We ran r2SCAN on Zr₃Ti₂Si₃ (P6₃/mcm) and found that its mean atomic volume is 17.5 A^3/atom.
We ran r2SCAN on Ag2PtF6 (P-3) and found that its mean atomic volume is 13.5 A^3/atom.